ZnTiN2 (I-42d) (temperature: 300) was studied in r²SCAN, where its lattice thermal conductivity along the most conductive direction at 300 K (BTE, r2SCAN) equals 30.10 W m-1 K-1, its mean κ<sub>lat</sub> at 300 K with no phonon–isotope scattering (r2SCAN phonon BTE) equals 28.90 W m-1 K-1, its proportion of heat-carrying phonon scattering due to four-phonon interactions in an r2SCAN BTE calculation at 300 K equals 4.1 %, its phonon mean free path at 50% cumulative lattice thermal conductivity at 300 K (BTE, r2SCAN) equals 163.3 nm, its BTE-calculated LTC along the a axis at 300 K using r2SCAN equals 26.66 W m-1 K-1 and its BTE-calculated b-direction phonon thermal conductivity κ<sub>ph</sub> at 300 K in r2SCAN equals 26.66 W m-1 K-1. Within r²SCAN, the LaCu<sub>2</sub>Ga<sub>8</sub>(114) surface (I4/mmm, No. 139) is found to have a surface energy of 0.9 J/m². Ca2NiCoN2 (P42/mnm) was studied in r²SCAN, where its E<sub>f</sub> equals -0.7 eV per atom. Within r²SCAN, CsZr<sub>2</sub>Ti<sub>3</sub>NbO<sub>13</sub> (P-1, No. 2) (gap: HSE06, wavelength: 589, thickness: 500) is found to have a calculated Kane energy E<sub>P</sub> of the lowest direct interband transition of 0.01 eV.